Calculated properties

Calculations on Mn-site Ga (Ga_Mn) in AgMnSe2 (No. 160) (1 in 7) with PBEsol (remark: not the ground state) yield a density of states within about 0.4 eV of the Fermi level of 0.520 states/eV per atom, a spin polarisation near the Fermi level of 10.69 %, a net spin moment of the cell of 21.41 μB and a largest spin moment on one atom of 3.560 μB. Calculations on C15 TaCr2 with r²SCAN+rVV10 yield a density of states within about 0.4 eV of the Fermi level of 0.936 states/eV per atom.